## Zr solute at the Σ17 (530)[001] symmetrical tilt GB in bcc Mo, substitutional at a Mo site 1.9 Å from the GB plane, one solute per 0.87 nm²
r2SCAN results
remark: this method missed its lab check
solute binding energy relative to a substitutional site in bulk Mo, negative if bound: -0.48 eV